Crystal & Case & Functional & Result \\
\hline
Si(111) with a monolayer of H in on-top sites (one per top-layer Si) & recoil ejection of Si from the surface, kick along the outward normal to the Si atom, which has 4 Si-Si bonds to the surface and lies 2.26 Å below the highest atom, 1.15 nm² cell at 0 K, one trajectory after a recoil of 13.28 eV & r2SCAN molecular dynamics & outward z-displacement of Si at time 5.74 fs 0.54 angstrom; outward z-displacement of Si at time 11.88 fs 1.07 angstrom; outward z-displacement of Si at time 17.35 fs 1.52 angstrom; outward z-displacement of Si at time 24.35 fs 2.06 angstrom; outward z-displacement of Si at time 30.72 fs 2.50 angstrom; outward z-displacement of Si at time 39.22 fs 3.04 angstrom \\
bare α-quartz SiO2(0001), closed by siloxane bridges & recoil ejection of Si from the surface, 26.31 eV Si recoil perpendicular to and away from the surface, site 0.63 Å below the outermost atom, 4 Si–O surface bonds, cell area 1.44 nm², 0 K, one run & r2SCAN molecular dynamics & outward z-displacement of Si at time 4.09 fs 0.54 angstrom; outward z-displacement of Si at time 8.5 fs 1.07 angstrom; outward z-displacement of Si at time 12.36 fs 1.52 angstrom; outward z-displacement of Si at time 17.46 fs 2.05 angstrom; outward z-displacement of Si at time 23.36 fs 2.59 angstrom; outward z-displacement of Si at time 29.18 fs 3.03 angstrom \\